First-principles data

| crystal | symmetry | system | theory | S (n-type, 10²⁰ cm⁻³, 900 K, τ ∝ 1/DOS) [μV K⁻¹] | Seebeck coefficient α at 900 K for 10²⁰ cm⁻³ hole doping with relaxation time τ ∝ 1/DOS [μV K⁻¹] |
|---|---|---|---|---|---|
| orthorhombic Ir₂SnSb₄Te | No. 58 | temperature: 900, doping: 20 | scattering in proportion to the density of states in r²SCAN with spin-orbit coupling | -91 | -6 |